First-principles data

* MoTlOCl₄ (C2): rev-vdW-DF2 volume 24 Å³/atom
* Co₆Al (R3̄), at 6 GPa: r2SCAN meta-GGA volume 11 Å³/atom
* ordered Cd₀.₆₂₅Hg₀.₃₇₅S (P3m1), 25% unlike-species pairs, P3m1 ordering: r2SCAN meta-GGA onset of strong absorption (10 per μm) 2.568 eV, reflectance at 589 nm 20.52 %, refractive index at 589 nm 2.615, extinction coefficient at 589 nm 0.306, refractive index at 193 nm 2.493, extinction coefficient at 193 nm 1.110
* NiCu₁₀Al₃ (P3m1): r2SCAN meta-GGA density of states within about 0.4 eV of the Fermi level 0.385 states/eV per atom
* MgAgAlSe₃ (Cm), uniaxially strained by -1% along [010]: HSE06 hybrid DFT theoretical band gap 1.8 eV
* PtTeO (P4/mmm): r2SCAN meta-GGA formation energy 0.0 eV/atom
* C₄H₁₀N₂O₄ (P2₁/c): r2SCAN meta-GGA theoretical band gap 3.2 eV
* Pb₄Ga₄GeS₁₂ (P4̄2₁c), +3.6% (001) biaxial strain: DFT (PBEsol) (remark: without LO-TO splitting) highest zone-center phonon frequency 380 cm-1
* Ca₂In (Cmcm), at 1.5 GPa: HSE06 hybrid DFT (remark: doubtful) density of states within about 0.2 eV of the Fermi level 0.522 states/eV per atom
* Nb₃Cr₃C₂N₄ (P3m1): HSE12s largest spin moment on one atom 2.723 μB
* C₂As₂O₆S₂ (C2/c), at 6 GPa: SevenNet-0+D3(BJ) (machine-learned potential) (remark: without LO-TO splitting) highest zone-center phonon frequency 1338 cm-1
* WSSe, 2D slab: r²SCAN+rVV10 theoretical smallest direct gap 1.858 eV